DFT results

Formula, Symmetry, Case, Functional, Remark, Result
cubic SiC, F-43m, "Fe_Si substitutional defect at a 90° Shockley partial with Si core, Burgers vector 1/6⟨112⟩, line along ⟨110⟩, glide plane (111), core structure: glide set, with the double-period reconstruction, one defect per 12.3 Å of line", HSE06 on r²SCAN geometries, the same calculation in r2SCAN missed its lab check in Si, "binding energy to the dislocation (positive if they attract, Fermi level 0.64 eV above the valence band) 2.54 eV; binding energy to the dislocation (positive if they attract, Fermi level 2.23 eV above the valence band) 0.99 eV"
a regular Si-O bond near the interface of amorphous SiO2 on β-Ga2O3(-201), -, "1.7 Å into the amorphous SiO2 from interface 1, total charge 0, reaction: Si-O + HF → Si-F + H-O", r²SCAN+rVV10, one path at one site in one model; the bonds that change differ from those named; an end point may not be fully relaxed; not checked against measurements, energy of the final state relative to the neutral site alone and HF in the gas -1.30 eV
rhombohedral ZnInGaO4 (zinc indium gallium oxide), R3m, "cobalt-for-indium substitution, ordered structure, neutral charge state, defect concentration 1×10²⁰ cm⁻³", PBEsol (partly with r²SCAN force constants) + T-matrix and Boltzmann transport, "the same calculation in r2SCAN missed its lab check; the real, disordered material conducts heat much less well", mean phonon-defect scattering rate from the force-constant change alone (0.5 THz) 0.0067 ns⁻¹; mean phonon-defect scattering rate from the force-constant change alone (1 THz) 0.11 ns⁻¹; mean phonon-defect scattering rate from the force-constant change alone (1.5 THz) 0.58 ns⁻¹; mean phonon-defect scattering rate from the force-constant change alone (3 THz) 19 ns⁻¹
free-standing (101) slab of tetragonal (P42/nmc) HfO2 with 6 cation layers, -, "Miller-indexed on a 3.6 × 3.6 × 5.2 Å cell, no adsorbates, 1 Ta and 1 N on Hf and O sites respectively per 45 Å² cell in the outermost cation layer", r²SCAN+rVV10, not checked against measurements; the doped film is only metastable, mean change on doping in the bond vectors of cation layer 1 (counted from the face near the dopants) 0.51 Å; mean change on doping in the bond vectors of cation layer 2 (counted from the face near the dopants) 0.31 Å; mean change on doping in the bond vectors of cation layer 3 (counted from the face near the dopants) 0.13 Å; mean change on doping in the bond vectors of cation layer 4 (counted from the face near the dopants) 0.04 Å; mean change on doping in the bond vectors of cation layer 5 (counted from the face near the dopants) 0.01 Å; mean change on doping in the bond vectors of cation layer 6 (counted from the face near the dopants) 0.01 Å
Mn impurity in a Σ3 [1-10](112) symmetric tilt boundary of FCC Ir, -, "substituted for Ir, areal solute concentration 2.76 atoms/nm²", LDA + Landauer transport, the same calculation in r2SCAN missed its lab check on pure metals' clean boundaries; what a magnetic solute adds depends strongly on the functional; may not be converged, specific resistance added to the clean boundary's 0.073 fΩ m²; specific resistance 0.630 fΩ m²; mean electron reflection probability 56.0 %; Landauer conductance per area 0.8888 ×10¹⁵ S/m²
"vacancy-compensated In-doped Pca2₁ ZrO2, In on 6.25% of cation sites and vacancies on 1.56% of O sites", -, "(111) film, +2% biaxial strain, Zr30In2O63 SQS cell, homogeneous polarization switching with polar and spacer layers interchanged", r²SCAN+rVV10, not checked against measurements, "switching barrier 24.9 meV per formula unit; energy of the reversed state relative to the start, with the dopants left in place 5.9 meV per formula unit; spontaneous polarization (half the charge switched along c) 44.0 μC/cm²; spontaneous polarization (normal to the film) 25.1 μC/cm²"
In0.25Ga0.75N(0001):H, -, "reaction Mg(C5H5)2(g) + H* → MgC5H5* + C5H6(g) (exchange with a surface group; the molecule's C atom bonds to the surface group's H atom, and the rest of the molecule stays on the surface) at a surface Ga atom, H-covered to 0.75 monolayer, 1.11 nm² periodic surface cell", RPBE//r²SCAN+rVV10, not checked against measurements; one random arrangement of the alloy, activation barrier (largest rise from a minimum to a saddle) 1.43 eV; reverse barrier (largest rise from a minimum to a saddle) 0.48 eV
"BP:Ge (F-43m, [Ge] = 1.3×10²¹ cm⁻³, 3.12% of the B sublattice)", -, "regularly spaced neutral dopants, constrained to the pristine r2SCAN cell, no SO coupling", r2SCAN, the same calculation in HSE06 missed its lab check, Fermi level above the valence band edge 1.601 eV; optical effective mass of the electrons 0.412 m_e; unscreened plasma energy 2.12 eV